{"formula": "Be₂Si₅N₈", "sg": "Pmn2₁", "case": "temperature: 300, mass of: Be, mass: 40.1", "xc": "Boltzmann equation in r2SCAN, with Be's mass set to 40.1", "coherence fraction κC/(κP + κC) at 300 K from r2SCAN BTE calculations with one element's mass modified [%]": 0.53, "four-phonon scattering fraction for heat-carrying modes at 300 K from the Boltzmann transport equation with r2SCAN and an altered atomic mass for one element [%]": 1.9, "Λ50 at 300 K (phonon BTE, r2SCAN, mass of one element changed) [nm]": 338.6, "κL along a at 300 K (BTE, r2SCAN, one element's mass modified) [W/m·K]": 77.87, "κL along b at 300 K (r2SCAN, phonon BTE, modified mass for one element) [W/m·K]": 51.37, "c-axis lattice thermal conductivity at 300 K from the Boltzmann transport equation in r2SCAN with the atomic mass of one element altered [W/m·K]": 87.06}
{"formula": "B3 BeTe", "case": "temperature: 300, mass of: Be, mass: 72.0", "xc": "Boltzmann equation in r2SCAN, with Be's mass set to 72", "coherence fraction κC/(κP + κC) at 300 K from r2SCAN BTE calculations with one element's mass modified [%]": 0.25, "four-phonon scattering fraction for heat-carrying modes at 300 K from the Boltzmann transport equation with r2SCAN and an altered atomic mass for one element [%]": 9.6, "Λ50 at 300 K (phonon BTE, r2SCAN, mass of one element changed) [nm]": 101.6, "κL along a at 300 K (BTE, r2SCAN, one element's mass modified) [W/m·K]": 33.09, "κL along b at 300 K (r2SCAN, phonon BTE, modified mass for one element) [W/m·K]": 33.09, "c-axis lattice thermal conductivity at 300 K from the Boltzmann transport equation in r2SCAN with the atomic mass of one element altered [W/m·K]": 33.09}
{"formula": "Cu₂CoAlO₄", "sg": "P-3m1", "case": "temperature: 300, mass of: Co, mass: 27.0", "xc": "Boltzmann equation in r2SCAN, with Co's mass set to 27", "coherence fraction κC/(κP + κC) at 300 K from r2SCAN BTE calculations with one element's mass modified [%]": 0.27, "four-phonon scattering fraction for heat-carrying modes at 300 K from the Boltzmann transport equation with r2SCAN and an altered atomic mass for one element [%]": 7.9, "Λ50 at 300 K (phonon BTE, r2SCAN, mass of one element changed) [nm]": 86.5, "κL along a at 300 K (BTE, r2SCAN, one element's mass modified) [W/m·K]": 72.51, "κL along b at 300 K (r2SCAN, phonon BTE, modified mass for one element) [W/m·K]": 72.51, "c-axis lattice thermal conductivity at 300 K from the Boltzmann transport equation in r2SCAN with the atomic mass of one element altered [W/m·K]": 85.15}
{"formula": "YTaNb₂O₆", "sg": "C222₁", "case": "temperature: 300, mass of: Ta, mass: 92.9", "xc": "Boltzmann equation in r2SCAN, with Ta's mass set to 92.9", "coherence fraction κC/(κP + κC) at 300 K from r2SCAN BTE calculations with one element's mass modified [%]": 0.99, "four-phonon scattering fraction for heat-carrying modes at 300 K from the Boltzmann transport equation with r2SCAN and an altered atomic mass for one element [%]": 3.4, "Λ50 at 300 K (phonon BTE, r2SCAN, mass of one element changed) [nm]": 42.6, "κL along a at 300 K (BTE, r2SCAN, one element's mass modified) [W/m·K]": 37.55, "κL along b at 300 K (r2SCAN, phonon BTE, modified mass for one element) [W/m·K]": 34.89, "c-axis lattice thermal conductivity at 300 K from the Boltzmann transport equation in r2SCAN with the atomic mass of one element altered [W/m·K]": 10.69}